Calculated properties

CsI$_5$STaTl (Imm2, no. 44)
functional: DFT-r2SCAN
remark: doubtful
average electron effective mass: 0.96 mₑ

AlGa$_3$N$_4$ (P$\bar{4}$3m, no. 215), [001] axis strained uniaxially by +1.6%
functional: GFN1-xTB (tight binding)
cell volume per atom: 12.8 Å³ per atom

KNi$_2$Se$_2$ (I4/mmm, no. 139), 4 GPa
functional: DFT (LDA)
DOS within ~0.2 eV of E$_F$: 0.973 states/eV per atom

cadmium diarsenide (P4$_3$2$_1$2, no. 96)
functional: DFT-r2SCAN
volumetric mass density: 5.287 g/cm³
⟨d$_{NN}$⟩: 2.481 Å
a-axis length: 5.640 Å
cell length c: 20.72 Å
mean bond length between the As site and its 2 nearest neighbours: 2.428 Å
expt.: CdAs2 (I4122): density = 5.8 g/cm³ (directly measured)

Al$_6$CuNi$_5$ (Immm, no. 71)
functional: DFT-r2SCAN
cell volume per atom: 13.9 Å³ per atom

RhSc$_3$Si$_2$Y$_3$ (P$\bar{6}$2m, no. 189)
functional: DFT-PBEsol
remark: without LO-TO splitting
maximum zone-center phonon frequency (no LO-TO splitting): 261 cm-1

AlIn$_5$Sb$_6$ (P3m1, no. 156)
functional: DFT-r2SCAN
remark: without LO-TO splitting
maximum zone-center phonon frequency (no LO-TO splitting): 309 cm-1

Cl$_2$Fe$_2$OS$_2$Sr$_2$ (I4/mmm, no. 139), [001] axis strained uniaxially by +1%
functional: MACE-MPA-0 (machine-learned potential)
cell volume per atom: 20.9 Å³ per atom

CdNaPSe$_4$ (I$\bar{4}$, no. 82)
functional: DFT-PBEsol
cell volume per atom: 29.8 Å³ per atom

wurtzite-derived Mg2SbN3 (Cmc21), -2.4% uniaxial strain along [001], other dimensions held
functional: DFT-r2SCAN
E$_{strained}$ − E$_{unstrained}$: 5.014 meV atom⁻¹
uniaxial tensile stress (negative in compression): -4.679 GPa

CuSnY$_2$ (P4/mmm, no. 123)
functional: DFT-HSE06
remark: without LO-TO splitting
maximum zone-center phonon frequency (no LO-TO splitting): 195 cm-1

BiHf$_2$NaO$_6$ (Imm2, no. 44)
functional: DFT-r2SCAN
wavenumber of the lowest-lying optical phonon at the Brillouin zone centre (negative if imaginary): 30.72 cm-1
direction-averaged optical dielectric constant: 4.837
direction-averaged n(0): 2.199

SnCdZn6Se8 (P-42m)
functional: DFT-PBEsol
cell volume per atom: 24.7 Å³ per atom

C$_2$Mo$_3$N$_2$Zr (Pmmm, no. 47)
functional: WC
DOS within ~0.2 eV of E$_F$: 0.659 states/eV per atom

Mn8CN (Fm-3m)
functional: DFT-HSE06
remark: without LO-TO splitting
maximum zone-center phonon frequency (no LO-TO splitting): 560 cm-1

CV$_2$ (P$\bar{3}$m1, no. 164)
functional: DFT (LDA)
remark: doubtful
average Fermi velocity: 2.111 10⁵ m/s

pyrophanite (MnO$_3$Ti) (R$\bar{3}$, no. 148)
functional: DFT-PBEsol
remark: not the ground state
net magnetic moment μ: 1.00 Bohr magnetons per atom

AgCu$_5$ (P2/m, no. 10)
functional: optB86b-vdW
DOS within ~0.4 eV of E$_F$: 0.304 states/eV per atom

MgZnSn2As4 (Pc), on the lattice of MgZnGe2As4
functional: DFT-HSE06
calculated E$_g$ (direct): 1.426 eV

Ag$_2$SrTe$_2$ (P$\bar{3}$m1, no. 164)
functional: MS1
hole effective mass (harmonic mean over directions): 0.217 mₑ

AlCuYZn (R3m, no. 160)
functional: DFT-PBEsol
DOS within ~0.2 eV of E$_F$: 0.559 states/eV per atom
average Fermi velocity: 4.884 10⁵ m/s
Voigt–Reuss–Hill shear modulus: 36.63 GPa
isotropic Young's modulus in the Voigt–Reuss–Hill (VRH) scheme: 95.17 GPa
elastic tensor component C$_{11}$: 172.2 GPa
elastic tensor component C$_{12}$: 57.86 GPa

Ag$_2$PbSe$_4$Zn (I$\bar{4}$, no. 82)
functional: DFT-r2SCAN
wavenumber of the lowest-lying optical phonon at the Brillouin zone centre (negative if imaginary): 24.09 cm-1
lattice thermal conductivity (κ$_{xx}$ + κ$_{yy}$ + κ$_{zz}$)/3 at room temperature: 0.913 W/(m·K)
lattice thermal conductivity perpendicular to the c axis at room temperature: 0.945 W/(m·K)
lattice thermal conductivity parallel to c (300 K): 0.850 W/(m·K)
mean phonon thermal conductivity κ$_{ph}$ at room temperature, excluding phonon-isotope scattering: 0.915 W/(m·K)

NbTi (Fd$\bar{3}$m, no. 227)
functional: DFT-PBEsol
volumetric mass density: 6.875 g/cm³
⟨d$_{NN}$⟩: 2.806 Å
a-axis length: 6.479 Å
mean bond length between the Ti site and its 8 nearest neighbours: 2.806 Å

Ir2ZnAl (I4/mmm)
functional: HISS
calculated energy gap: 0.00 eV